* bare Cu(111), dicarbonyl(cyclopentadienyl)cobalt adsorbed, 0.88 nm² cell: r2SCAN+rVV10 (remark: a structure isn't fully relaxed) shortest distance from the molecule's C to the surface's Cu 2.01 Å, shortest distance from the molecule's Co to the surface's Cu 2.59 Å, elongation of the molecule's most stretched Co-C bond on adsorption 6 %, net Bader charge of the adsorbed molecule -0.24 e